Calculated properties

According to r²SCAN, the Cu vacancy on Al-terminated C2/m CuAl(11-1) (lowest-energy p(1×1) displacement pattern found for the top atoms, Miller indices for β = 125°) (remark: not checked against measurements; a lower path may exist; another, rearranged cut of this plane is lower; this form of the face wouldn't be stable in equilibrium) has a Vineyard attempt frequency (along [1-10]) of 26 THz and a magnitude of the saddle's imaginary frequency (along [1-10]) of 1.9 THz.
At the r²SCAN level, atomic Nb adsorbed on the Si-terminated surface of (10-11)-oriented C40 NbSi2 (surface atoms displaced to the lowest-energy structure found in the as-cut cell) (remark: not checked against measurements; its lowest form is Nb on Si's site plus Si adatom; a lower path may exist; uses lower magnetic states in which it wasn't relaxed; this form of the face wouldn't be stable in equilibrium) shows a Vineyard attempt frequency (along [010]) of 0.46 THz and a magnitude of the saddle's imaginary frequency (along [010]) of 3.3 THz.
According to r²SCAN, atomic Rh adsorbed on the Si-terminated surface of (110)-oriented B20 RhSi (lowest-energy termination, no surface reconstruction) (remark: not checked against measurements; uses lower magnetic states in which it wasn't relaxed) has a Vineyard attempt frequency (along [001]) of 7.9 THz and a magnitude of the saddle's imaginary frequency (along [001]) of 1.3 THz.